According to AM05, rhombohedral Be2Zn3S3Se2 (space group R3m) (-2.25% biaxial strain in the (0001) plane) has a calculated direct gap Eg,dir of 2.063 eV.